First-principles data

Ga vacancy with added 2 H near the interface of amorphous Al2O3 on amorphous InGa3Zn2O8, within non-crystalline InGa3Zn2O8, 2.2 Å from interface no. 1 by HISS (remark: one site in one model; a metastable level in HSE06; includes a wider rearrangement of the stack; the same calculation in HSE06 missed its lab check) => thermodynamic transition level ε(+1/0) relative to the valence band maximum of amorphous InGa3Zn2O8 2.76 eV